Calculated properties

| Crystal | Space group | Case | Theory | Remark | Result |
|---|---|---|---|---|---|
| AgCu₂TiS₄ | I4̄2m, no. 121 | - | r2SCAN+rVV10+SOC | - | near-Fermi-level density of states (DOS, window half-width ≈ 0.4 eV) 0.653 states/eV per atom |
| AlB2-type molybdenum diboride | - | - | rMS-RPBEl | - | near-Fermi-level density of states (DOS, window half-width ≈ 0.4 eV) 0.493 states/eV per atom |
| MnFeSi₄ | P4/mmm, no. 123 | - | rev-vdW-DF2 | - | near-Fermi-level density of states (DOS, window half-width ≈ 0.4 eV) 0.543 states/eV per atom; electron spin polarization in an energy window around EF -5.70 %; maximum site-projected spin moment 0.291 μ_B |
| SrMgPt₂Zn | I4̄m2, no. 119 | La(Sr), substitution level 1/5 | WC | - | near-Fermi-level density of states (DOS, window half-width ≈ 0.4 eV) 0.379 states/eV per atom |
| BaIr₂Ga₉ | P6/mmm, no. 191 | - | vdW-DF | - | near-Fermi-level density of states (DOS, window half-width ≈ 0.4 eV) 0.212 states/eV per atom |
| CeCo4B4-type YRh₄B₄ | - | - | HISS | - | near-Fermi-level density of states (DOS, window half-width ≈ 0.4 eV) 0.298 states/eV per atom |
| Y₅S₆ | C2/m, no. 12 | V(Y)⁰ (site 3 of 3), 33 atoms per supercell | r2SCAN+SOC | - | near-Fermi-level density of states (DOS, window half-width ≈ 0.4 eV) 0.292 states/eV per atom |
| Ti₂Ru₂NiAl | P3m1, no. 156 | V(Ru)⁰ (next to 3 Al, 3 Ni, 3 Ru and 5 Ti), 36 atoms per supercell | r²SCAN | - | near-Fermi-level density of states (DOS, window half-width ≈ 0.4 eV) 0.660 states/eV per atom |
| ZrTaIr₆ | P4/mmm, no. 123 | Zr(Ta)⁰, 32 atoms per supercell | DFT-LDA | - | near-Fermi-level density of states (DOS, window half-width ≈ 0.4 eV) 0.583 states/eV per atom |
| SrCu₂O₃ | Cmmm, no. 65 | Hf(Sr), substitution level 1/6 | r2SCAN+rVV10 | - | near-Fermi-level density of states (DOS, window half-width ≈ 0.4 eV) 0.323 states/eV per atom |
| Si₄GeSn₃ | P3m1, no. 156 | In(Sn) (site 1 of 3), In doping level: 8.33% | r²SCAN | - | near-Fermi-level density of states (DOS, window half-width ≈ 0.4 eV) 0.117 states/eV per atom |
| Ca2Rh3AlSi4 | P-4m2 | neutral Si vacancy (site 2 of 3), 30-atom cell | HSE | - | near-Fermi-level density of states (DOS, window half-width ≈ 0.4 eV) 0.400 states/eV per atom |
| Hf₃ZrN | Pm3̄m, no. 221 | - | HSE | - | near-Fermi-level density of states (DOS, window half-width ≈ 0.4 eV) 0.709 states/eV per atom; modulus of rigidity (Hill average) 81.46 GPa; VRH Young's modulus 205.9 GPa; elastic constant C11 226.1 GPa; elastic constant C12 104.6 GPa; elastic constant C44 99.14 GPa |
| Ru2CoAl3 | P4/mmm | neutral Ru vacancy, 24-atom cell | GGA-PBEsol | - | near-Fermi-level density of states (DOS, window half-width ≈ 0.4 eV) 0.642 states/eV per atom |
| SrCr₂As₂ | I4/mmm, no. 139 | V(Sr)⁰, 25 atoms per supercell | r²SCAN | not the ground state | near-Fermi-level density of states (DOS, window half-width ≈ 0.4 eV) 0.527 states/eV per atom; electron spin polarization in an energy window around EF -10.28 %; net magnetic moment of the simulation cell (spin only) 29.33 μ_B; maximum site-projected spin moment 2.884 μ_B |
| AlB2 | P6/mmm | - | WC | - | near-Fermi-level density of states (DOS, window half-width ≈ 0.4 eV) 0.127 states/eV per atom |